Simulation summary

crystal  symmetry  system  method  result
SrMg4Ga2(100) slab  Cmmm, No. 65  9.0 Å thick film  DFT (r2SCAN)  mean distance to the nearest neighbour 2.772 Å; distance between the film's outermost nuclei 6.733 Å; shortest distance between two atoms 2.469 Å
Pb2As3O6Br  P2_1/m, No. 11  Sn replacing As (site 1 of 3), sublattice concentration 1/12  r2SCAN+rVV10  substitution energy 0.58 eV
Sr3MgN  Pm-3m, No. 221  -  DFT (r2SCAN)  lattice constant a 5.363 Å
NbIr8(110) slab  I4/mmm, No. 139  17.4 Å thick film  hybrid DFT (HSE06)  calculated band gap 0.00 eV